Within DFT (r2SCAN), monoclinic Cd2Ge2PBi2As (C2, No. 5) (remark: doubtful: it includes the strain energy of another functional's geometry) is found to have a formation energy of 0.04 eV per atom.
Within SevenNet-l3i5 (machine-learned potential), orthorhombic Cu2Bi2HfO4SeS (Cmcm, No. 63) is found to have a volume of 15.0 Å^3/atom.
Within DFT (r2SCAN), a neutral Rh vacancy in Sr2Rh3Sn (R-3m) (24-atom cell) is found to have an average outward breathing displacement of the defect's nearest neighbours of 0.036 Å and a greatest distance moved by any host atom of 0.160 Å.
Within DFT (r2SCAN), Ni_Cu in tetragonal CuCr2O4 (I41/amd, No. 141) (1 of 4 replaced) is found to have a largest local spin magnetic moment μ_spin of 2.517 μB.
Within DFT (PBEsol), a (10-10)-oriented hexagonal CrRu3 surface (P63/mmc, No. 194) (11.5 Å thin film) is found to have a work function φ of 4.88 eV.
Within r2SCAN+rVV10, B_i× in rhombohedral PbB2ZrO6 (R-3, No. 148) (30-atom simulation cell) is found to have a cell spin magnetic moment of 1 μB and a largest local spin magnetic moment μ_spin of 0.111 μB.
The (110) surface of TiVAl2 (P4/mmm) (3.8 Å film) was studied in DFT (r2SCAN), where its work function φ equals 4.07 eV.
Within HISS, a (110)-oriented orthorhombic Sc2Cu2Sn surface (Cmmm, No. 65) (7.9 Å thin film) is found to have a work function φ of 3.26 eV.
a (010)-oriented orthorhombic Cs2TlAs surface (Amm2, No. 38) (11.2 Å thin film) was studied in hybrid DFT (HSE06), where its average nearest-neighbor distance equals 3.150 Å, its slab thickness between the outermost nuclei equals 9.197 Å and its separation of the closest pair of atoms equals 2.798 Å.
Within DFT (r2SCAN), Fe_Co in tetragonal MnCoNi2 (P4/mmm, No. 123) (Fe doping level: 12.5%) is found to have an electronic DOS in a window of about ±0.4 eV centered on the Fermi energy of 0.614 states/eV per atom, a spin polarisation of the electronic states near the Fermi level of -47.85 %, a cell spin magnetic moment of 54.23 μB and a largest local spin magnetic moment μ_spin of 3.517 μB.
C_Zn in ZnGa2O4 spinel (1 of 4 replaced) was studied in DD-RSH-CAM (remark: doubtful), where its calculated largest eigenvalue gap in the neighborhood of the Fermi level equals 2.858 eV.
a (11-20)-oriented trigonal KMnSbI6 surface (P312, No. 149) (3.8 Å thin film) was studied in HISS (remark: doubtful: a label or description may not fit the structure that was computed), where its calculated electronic band gap equals 2.48 eV.
a (010)-oriented orthorhombic BaO3 surface (Aea2, No. 41) (10.7 Å thin film) was studied in optB88-vdW, where its surface energy σ equals 0.55 J m-2.
A sheet of TiSnPtS6 (R3) (1 layer) was studied in HSE06+D3 (remark: doubtful), where its ionization energy equals 7.02 eV.
tetragonal Al3P2As (P-4m2, No. 115) was studied in rSCAN, where its calculated largest eigenvalue gap in the neighborhood of the Fermi level equals 1.764 eV and its calculated gap between the highest occupied and lowest unoccupied levels equals 1.764 eV.
A neutral Pd-on-Te antisite (4-fold site) in Pd3Te8 (R-3) (33-atom cell) was studied in HSE12s, where its electronic DOS in a window of about ±0.4 eV centered on the Fermi energy equals 0.455 states/eV per atom.
rhombohedral La2NiTiO6 (R-3, No. 148) was studied in PBEsol+DMFT (remark: not the ground state), where its long-time d-shell moment in the paramagnet (maximum over sites) equals 1.842 μB and its largest instantaneous d-shell moment m_inst equals 1.891 μB.
Fe2Co3Al (P2/m) was studied in DFT (r2SCAN), where its volume equals 11.4 Å^3/atom.
Within DFT (r2SCAN), Be substituting for In in φ-AgIn2 (I4/mcm) (1 in 16) is found to have a substitution energy of 1.37 eV.
Within DFT (PBEsol), Nb_Ni in L12 Ni3Ge (1 of 24 replaced) is found to have a substitution energy of 0.92 eV.
Within PBEsol+SOC, V_Os× in rhombohedral Li4OsH6 (R-3c, No. 167) (44-atom simulation cell) (remark: doubtful: the moment doesn't fit the electron count, so bands are partly filled on this k-mesh) is found to have a cell spin magnetic moment of 1.422 μB, a largest local spin magnetic moment μ_spin of 0.442 μB and a maximum absolute local orbital moment of 0.496 μB.
Sn substituting for Si in cubic CaSiO3 perovskite (Pm-3m) (1 in 8) was studied in DFT (PBEsol), where its calculated largest eigenvalue gap in the neighborhood of the Fermi level equals 3.376 eV and its calculated gap between the highest occupied and lowest unoccupied levels equals 3.376 eV.
Within DFT (r2SCAN), tetragonal BaCaPb2Sn4O12 (P4/mmm, No. 123) (remark: doubtful: the cell and its end members may not have kept one structure) is found to have a ΔE_mix vs. P4/mmm BaPbSn2O6 and P4/mmm CaPbSn2O6 of 3.678 meV per atom.
orthorhombic ZrTaNb4W2S16 (Amm2, No. 38) was studied in rev-vdW-DF2, where its formation energy equals -1.16 eV per atom.